compound; symmetry; functional; result
orthorhombic Rh2VTi3; No. 65; r2SCAN meta-GGA; "titanium 3d occupation number per atom 2.8; titanium 3d band centre (filled states only, Fermi level at zero) -2.16 eV; vanadium 3d occupation number per atom 4.1; vanadium 3d band centre (filled states only, Fermi level at zero) -1.28 eV; rhodium 4d occupation number per atom 8.3; rhodium 4d band centre (filled states only, Fermi level at zero) -3.58 eV"
cubic ordered K0.875Li0.125Si; No. 205; r²SCAN + spin-orbit coupling; "SOC-induced valence-band spin splitting 0.00 meV; valence-band spin-splitting coefficient α 0.00 eV Å; magnitude of the conduction-band spin splitting 0.00 meV; SOC-induced spin-splitting parameter α (conduction band) 0.00 eV Å"